Crystal; Space group; Theory; Remark; Result
Cr3CN; Cmcm; DFT-r2SCAN; metallic, and in good metals electrons carry most of the heat; "bulk modulus divided by modulus of rigidity 1.60; P-wave velocity V_P 7.21 km s⁻¹; shear wave velocity 4.21 km s⁻¹; mean acoustic wave velocity 4.67 km s⁻¹; Debye temperature 656 K; κ_min 1.9 W/m-K"
LaRh4Bi12; Im-3; r²SCAN+rVV10; -; "average QTAIM charge of La 1.45 e; average QTAIM charge of Rh -0.60 e; average QTAIM charge of Bi 0.08 e"
Sc5Cu4Au; P4/mmm; DFT-r2SCAN; -; DOS(E_F) 0.62 per eV per atom
Ag5MgSbO6; P-31c; DFT-r2SCAN; -; "m_n* parallel to the (001) plane 0.44 m0; c-axis electron effective mass 0.29 m0"
Y4ZrSb5; I4/m; r²SCAN+rVV10; -; cell volume per atom 28 Å3/atom
LiYIn2Cl6; P2_1/c; r²SCAN+rVV10; -; heat of formation -1.9 eV/atom
HfZr2; Pnma; DFT-r2SCAN; -; "Hf 5d partial density of states at the Fermi level per eV per Hf atom 0.59; Zr 4d partial density of states at the Fermi level per eV per Zr atom 0.65"
GdTa3O9; C2/m; DFT-r2SCAN; -; "linear pressure coefficient of E_g 14.6 meV/GPa; calculated slope of E_g versus the natural logarithm of volume -2.90 eV; calculated direct band gap deformation potential ∂E_g,dir/∂ln V -3.08 eV; relative change in magnetic moment per unit volumetric strain, (dM/M)/(dV/V) 0.02; hydrostatic bulk modulus 198 GPa"
ZrNiAl3; Pnma; DFT-r2SCAN; -; "interband part of Im ε(ω) at a photon energy of 0.5 eV 47; interband part of Im ε(ω) at a photon energy of 0.75 eV 30; interband part of Im ε(ω) at a photon energy of 1 eV 27; interband part of Im ε(ω) at a photon energy of 1.25 eV 27; interband part of Im ε(ω) at a photon energy of 1.5 eV 26; interband part of Im ε(ω) at a photon energy of 2 eV 22"
LiLuP2S6; C2/c; r²SCAN+rVV10; -; "shortest P–S distance 2.03 angstrom; shortest Li–S distance 2.66 angstrom; shortest Lu–S distance 2.67 angstrom"
MoNi6Cu; P4/mmm; DFT-r2SCAN; -; "relative change in magnetic moment per unit volumetric strain, (dM/M)/(dV/V) 2.38; hydrostatic bulk modulus 229 GPa"
Mg14AlSi; Amm2; DFT-r2SCAN; -; "average QTAIM charge of Al -2.92 e; average QTAIM charge of Si -3.24 e"
AgC4PN4F2; Pbcm; DFT-HSE06; -; "calculated smallest valence-to-conduction band separation at the same k-point 5.40 eV; calculated band gap in the presence of spin-orbit coupling 5.31 eV"
Bi5Al2O12; C2/m; DFT-r2SCAN; -; heat of formation -1.7 eV/atom
Mg2HgTe3; Cc; r²SCAN+SOC; -; "valence-band spin splitting Δ_v 0.00 meV; valence-band spin-splitting constant 0.10 eV Å; CB spin splitting 0.00 meV; k-linear conduction-band spin-splitting coefficient 0.10 eV Å"
PrAu2In4; Pnma; DFT-r2SCAN; -; "Bader volume averaged over Pr sites 22.4 Å³; Bader volume averaged over Au sites 26.2 Å³; Bader volume averaged over In sites 21.9 Å³"